Computed values

Crystal & Space group & System & Theory & Remark & Result \\
\hline
C$_6$H$_4$ClNO$_2$ & P-1 & P = 1.5 GPa & r²SCAN+D3(BJ) & doubtful: two programs disagree under rVV10 & reciprocal of the direction-averaged inverse hole effective mass 3.635 m₀ \\
ordered Ba$_{0.75}$Ca$_{0.25}$O & Cmmm & - & DFT-r2SCAN & - & reciprocal of the direction-averaged inverse hole effective mass 0.950 m₀ \\
W3MoS8 & Imm2 & -2% biaxial strain in the (010) plane & r²SCAN+D3(BJ) & - & reciprocal of the direction-averaged inverse hole effective mass 0.758 m₀; ΔE vs. the undeformed cell 14.64 meV per atom; half-trace of the in-plane stress tensor (compression negative) -6.617 GPa \\
CdZn4S3Te2 & Imm2 & - & optB88-vdW & - & reciprocal of the direction-averaged inverse hole effective mass 0.538 m₀ \\